Calculated properties

Calculations on the (110) surface of Ca3AgIn2 (P4/mmm) (10.5 Å film) with DFT (PBEsol) yield a surface energy σ of 0.66 J/m^2. With HISS, we obtain for a (100) film of YIr₂P₂ (roughly 8 angstroms thick, using the ordered phase's crystallographic axes, outermost iridium atoms replaced by rhodium) an average DOS within approximately ±0.2 eV of the Fermi level of 0.205 states/eV per atom. With PBEsol+D3(BJ), we obtain for tetragonal KBH₄ (100) (11.6 Å thick layer) an IP of 6.35 eV. Calculations on IrPt (I4₁/amd) with DFT (LDA) yield a calculated bandgap energy of 0.00 eV. Calculations on Au₅Ni₄ (I4/mmm) with EAM (force field) yield a C44 of 58.52 GPa, a maximum zone-centre vibrational frequency of the computational cell of 179.9 cm⁻¹, a Poisson's ratio (Hill) of 0.391, a v_L (polycrystal) of 3.503 km/s, a v_t (polycrystal) of 1.485 km/s and a θ_D^el of 205.0 K. Calculations on Ca₂PtAs₂ (001) (C2/m) (9.6 Å thick layer) with r2SCAN+SOC yield a WF of 4.28 eV. With DFT (LDA), we obtain for a neutral Sn vacancy (site 1 of 3) in Sn3Ge4C (P3m1) (32-atom cell, from the pure elements) (remark: doubtful: it includes the strain energy of another functional's geometry) an E_form of 1.78 eV. With hybrid DFT (HSE06), we obtain for La₂WMoC₃ (010) (Cm) (5.1 Å thick layer) a calculated bandgap energy of 0.00 eV. Calculations on the (10-10) surface of FeCo5 (P-62m) (14.8 Å film) with hybrid DFT (HSE06) (remark: doubtful: the cells may be in different spin or electronic states, so their differences needn't come from the stated change) yield an average DOS within approximately ±0.2 eV of the Fermi level of 0.232 states/eV per atom, a spin polarization around the Fermi energy of -12.61 % and a maximum spin magnetic moment on a single atom of 3.193 μ_B. Calculations on Ce₂SO₃ (Pn3̄m) with DFT (PBEsol) yield a m_h* (harmonic average over directions) of 1.187 mₑ and a maximum zone-centre vibrational frequency of the computational cell of 443.4 cm⁻¹. Calculations on a V_Hf[0] center (15-fold site) in Hf₂RuSi₂ (C2/m) (30 atoms/cell) with HSEsol yield an average DOS within approximately ±0.4 eV of the Fermi level of 0.354 states/eV per atom. With PET-OMAD-S+D3(BJ) (machine-learned potential), we obtain for InGaBP3 (Cm) a θ_D^el of 427.9 K. With hybrid DFT (HSE06), we obtain for Zn5SSe2Te2 (Cm) a lattice parameter a of 13.64 Å, a lattice parameter b of 4.127 Å, a c lattice constant of 10.09 Å, a density of 5.197 g cm⁻³, an average distance from each atom to its closest neighbor of 2.462 Å and a lattice parameter β (conventional cell) of 119.7 degrees. With r2SCAN+rVV10, we obtain for Zr substituting for Co (site 1 of 2) in C14 TaCo2 (P63/mmc) (1 in 24) a substitutional energy of 1.09 eV. Calculations on a V_Pt[0] center (site 3 of 5) in TaFePt₁₄ (P4/mmm) (32 atoms/cell) with HISS yield a maximum spin magnetic moment on a single atom of 3.867 μ_B. Calculations on an As_P[0] center (site 6 of 6) in TaNb₃AsP₃ (Cm) (32 atoms/cell) with DFT (r2SCAN) yield a mean radial displacement of the defect's first coordination shell (positive outward) of 0.045 Å and a displacement d_max of the most displaced host atom of 0.049 Å. With DFT (LDA), we obtain for Y₃Pd (100) (Pnma) (10.4 Å thick layer) a WF of 2.00 eV. Calculations on a Cd_Nb center in beta-Nb₂C (1 in every 18 substituted) with DFT (r2SCAN) yield an average DOS within approximately ±0.4 eV of the Fermi level of 0.455 states/eV per atom. With DFT (r2SCAN), we obtain for a Bi_Zr center (6-fold site) in Zr₃Ge₂SiN₈ (Imm2) (1 in every 6 substituted) (remark: doubtful: it relaxed to a cell whose proportions differ from the given one's by over 8%) a substitutional energy of 6.62 eV. Calculations on a P_N center in Ge₂N₂O (Cmc2₁) (12.5% P-doped) with DFT (LDA) yield a calculated widest DOS gap near the Fermi level E_F of 2.425 eV and a calculated HOMO-LUMO energy gap ΔE_HL of 2.425 eV. Calculations on MgCd₄S₃Te₂ (100) (I4̄m2) (4.3 Å thick layer) with DFT (PBEsol) yield a surface energy σ of 0.31 J/m^2. Calculations on U₂N₂Te (I4/mmm) with DFT (PBEsol) yield a heat of formation of -1.31 eV atom⁻¹. With rev-vdW-DF2, we obtain for a Pt_Ti center in Ti₂AlC MAX phase (P6₃/mmc) (25% Pt-doped) an average DOS within approximately ±0.4 eV of the Fermi level of 0.529 states/eV per atom. With DFT (LDA), we obtain for a Ni_Ir center in IrPt₃ (Pm3̄m) (1 in every 8 substituted) (remark: doubtful: it includes the strain energy of another functional's geometry) a substitutional energy of -0.41 eV.